{"formula": "AlN (aluminum nitride)", "sg": "P63mc", "case": "ordered alloy with B on 1 of 8 Al sites, wurtzite structure, neutral Al7BN8 cell of symmetry P3m1, in shear on (10-10) along [-12-10], other stresses relaxed", "xc": "r²SCAN", "remark": "past the peak, where the crystal may have given way", "ΔV/V0 at shear strain γ = 13% [%]": 2.1}
{"formula": "Si (silicon)", "sg": "Fd-3m", "case": "ordered alloy with In on 1 of 16 Si sites, neutral Si15In cell of symmetry F-43m, in tension along [111], other stresses relaxed", "xc": "r²SCAN", "volume change at 15% tensile strain [%]": 10.0, "volume change at 17.5% tensile strain [%]": 11.6, "volume change at 18.8% tensile strain [%]": 12.3, "volume change at 20% tensile strain [%]": 12.7}
{"formula": "WSi2 (tungsten disilicide)", "sg": "I4/mmm", "case": "C11b structure, in tension along [110], other stresses relaxed", "xc": "r²SCAN", "remark": "past the first instability in r2SCAN", "volume change at 27.5% tensile strain [%]": 22.7}
{"formula": "NiSi (nickel monosilicide)", "sg": "Pnma", "case": "MnP-type structure, axes b < a < c, in shear on (100) along [010], other stresses relaxed", "xc": "r²SCAN", "ΔV/V0 at shear strain γ = 1.4% [%]": 0.0, "ΔV/V0 at shear strain γ = 3.5% [%]": 0.1, "ΔV/V0 at shear strain γ = 7% [%]": 0.5, "ΔV/V0 at shear strain γ = 10.5% [%]": 1.1, "ΔV/V0 at shear strain γ = 10.9% [%]": 1.2, "ΔV/V0 at shear strain γ = 11.4% [%]": 1.1}
{"formula": "GaN (gallium(III) nitride)", "sg": "P63mc", "case": "wurtzite structure, in uniaxial strain normal to (0001), lateral lattice held", "xc": "r²SCAN", "volume change at 15% tensile strain [%]": 15.0}
{"formula": "Cu (copper)", "sg": "Fm-3m", "case": "in compression along [110], other stresses relaxed", "xc": "r²SCAN", "remark": "past the first instability in r2SCAN", "ΔV/V0 at a compressive strain of 8% [%]": -3.4, "ΔV/V0 at a compressive strain of 10% [%]": -4.4, "ΔV/V0 at a compressive strain of 12% [%]": -5.4, "ΔV/V0 at a compressive strain of 14% [%]": -6.6, "ΔV/V0 at a compressive strain of 16% [%]": -7.7, "ΔV/V0 at a compressive strain of 18% [%]": -8.8}
{"formula": "LiTaO3 (lithium tantalate)", "sg": "R3c", "case": "LiNbO3-type structure, in tension along [0001], other stresses relaxed", "xc": "r²SCAN", "remark": "past the first instability in r2SCAN", "volume change at 15% tensile strain [%]": 8.3, "volume change at 17.5% tensile strain [%]": 10.2, "volume change at 20% tensile strain [%]": 12.5, "volume change at 22.5% tensile strain [%]": 15.0, "volume change at 25% tensile strain [%]": 17.5, "volume change at 27.5% tensile strain [%]": 20.3}
{"formula": "Ir (iridium)", "sg": "Fm-3m", "case": "in hydrostatic tension", "xc": "r²SCAN", "ΔV/V0 at an average linear strain of 0.8% [%]": 2.4, "ΔV/V0 at an average linear strain of 2% [%]": 6.1, "ΔV/V0 at an average linear strain of 4% [%]": 12.5, "ΔV/V0 at an average linear strain of 6% [%]": 19.1}